Computed values

| crystal | space group | system | theory | remark | result |
|---|---|---|---|---|---|
| Ir4As4TeSe3 | R3 | - | HSE06 hybrid DFT | - | theoretical bandgap energy 1.92 eV |
| HfVMn₄ | F4̄3m, cubic | neutral v_Hf, supercell of 24 atoms | LDA (VWN) | - | electronic density of states near the Fermi level (within about 0.4 eV) 1.450 states/eV per atom; spin polarization near the Fermi level 16.99 %; total spin magnetic moment of the cell 8.967 μB; largest atomic spin magnetic moment 1.252 μB |
| TiNbGe | P6̄2m, hexagonal | - | DFT (PBEsol) | - | bulk modulus K 173 GPa |
| Ga₅N₂P₂As | Imm2, orthorhombic | (100) facet, d_slab = 5.5 Å | GAM | - | IP 4.68 eV |
| SrCu₁₂ | C2/m, monoclinic | neutral V_Cu (14-fold site), supercell of 26 atoms | r2SCAN meta-GGA | - | electronic density of states near the Fermi level (within about 0.4 eV) 0.309 states/eV per atom |
| Zr2PtPdGa2 | P-6m2 | (11-20) surface, 6.7 Å film | HSE06 hybrid DFT | - | theoretical bandgap energy 0.00 eV |
| ZrSnS₄ | C2/c, monoclinic | isolated sheet, 1-layer slab | DFT-LDA | - | theoretical direct band gap 1.123 eV |
| ordered Hf₀.₂₅Ti₀.₇₅C | Cmce, orthorhombic | - | r2SCAN meta-GGA | - | mean atomic volume 11.4 Å³/atom |
| BaReF₆ | R3̄m, rhombohedral | - | DFT (PBEsol) | - | G_Hill 22.32 GPa; aggregate Young's modulus Y (VRH) 58.96 GPa; elastic stiffness coefficient c11 82.48 GPa; elastic stiffness coefficient c12 41.32 GPa; elastic stiffness coefficient c13 33.98 GPa; elastic stiffness coefficient c33 112.4 GPa |
| Ti₂WCo₃Ge₃ | Amm2, orthorhombic | - | DFT-LDA | - | electronic density of states near the Fermi level (within about 0.4 eV) 0.887 states/eV per atom; largest atomic spin magnetic moment 0.001 μB |
| Sc₃GeTe₂ | Fddd, orthorhombic | - | DFT-LDA | - | electronic density of states near the Fermi level (within about 0.4 eV) 0.441 states/eV per atom |
| Ca₃Ag₂Ga | P4/mmm, tetragonal | - | r2SCAN+SOC | - | electronic density of states near the Fermi level (within about 0.4 eV) 0.552 states/eV per atom |
| Mg₂ZnWO₆ | R3, rhombohedral | Ca_Mg (site 2 of 2), 1 out of 8 | DFT (PBEsol) | - | substitutional energy -0.52 eV |
| Ag₉In₂Ga | P4/mmm, tetragonal | neutral Inᵢ, 24-atom host supercell, chemical potentials taken from the elemental phases | HSE06 hybrid DFT | doubtful: it includes the strain energy of another functional's geometry | formation enthalpy 3.60 eV |
| ZrNbV₄ | F4̄3m, cubic | Ta_V, 1 out of 16 | vdW-DF-C09 | - | electronic density of states near the Fermi level (within about 0.4 eV) 1.537 states/eV per atom |
| PtNi2B | Cmcm | neutral O interstitial, 24-atom cell | v2-sregTM | - | electronic density of states near the Fermi level (within about 0.4 eV) 0.657 states/eV per atom |
| AlIn₄GaSe₆ | Cm, monoclinic | - | rev-vdW-DF2 | - | electron effective mass 0.09 m_e |
| Na₂AgPO₄ | I4̄2m, tetragonal | - | r2SCAN meta-GGA | - | a-axis length 4.866 angstrom; c lattice constant 9.144 angstrom |
| BaTiRhP₂ | I4̄m2, tetragonal | - | BEEF-vdW | doubtful: it includes the strain energy of another functional's geometry | E_form -1.07 eV per atom |
| TiNb₇ | I4/mmm, tetragonal | - | r2SCAN meta-GGA | - | a-axis length 4.669 angstrom; c lattice constant 13.13 angstrom |
| Zr2TiCu | P4/mmm | (110) surface, 10.8 Å film | HSE06 hybrid DFT | doubtful: it includes the strain energy of another functional's geometry | γ_surf 1.75 J/m^2 |
| BaCuBiSe₃ | P2₁/m, monoclinic | (010) facet, d_slab = 8.3 Å | HSE06 hybrid DFT | - | electron affinity (EA) 3.02 eV |
| LuScAg4O8 | I-4 | - | TM | - | electronic density of states near the Fermi level (within about 0.4 eV) 0.517 states/eV per atom |
| Mg₆SeSTe₄ | Cm, monoclinic | - | PET-OMat-S+D3(BJ) (machine-learned potential) | - | bulk modulus K 42 GPa |